First-principles data

Formula  Space group  Method  ΔH_f [eV/atom]
KAuSe2O8  P-1  MACE-MPA-0 (machine-learned potential)  -0.88